Calculated properties

GaCuPr2O6 [P21/c, No. 14]; r2SCAN; E_f -2.5 eV atom⁻¹